* InGaO3 (R-3, #148), neutral Ga monovacancy (V_Ga), periodic cell with 40 atoms: DFT-PBE M_tot per cell 2.999 μB, highest spin magnetic moment among all atomic sites 0.401 μB
* Li2Zn2PAs (R3m), neutral Li-on-Zn antisite (10-fold site), under +1.2% of biaxial strain in the (0001) plane ({111} on the underlying cubic axes), 24-atom cell: hybrid DFT (HSE06) (remark: doubtful) M_tot per cell 0.249 μB, highest spin magnetic moment among all atomic sites 0.042 μB